Q: What does r2SCANh give for chalcopyrite CaGeN2?
A: The atomic volume is 13.1 Å³/atom.

Q: What does r2SCAN meta-GGA give for Ti2MnAl (Fm-3m)?
A: The atomic volume is 14.6 Å³/atom.